Crystal & Space group & Functional & Remark & Result \\
\hline
Ta3Ni & Pm-3n & PET-OMat-S (machine-learned potential) & - & wavenumber of the lowest-lying optical phonon at the Brillouin zone centre (negative if imaginary) 82.54 cm^-1 \\
manganese ditelluride (MnTe$_{2}$) & P6$_{3}$/mmc & vdW-DF2 & not the ground state & theoretical energy band gap 0.00 eV \\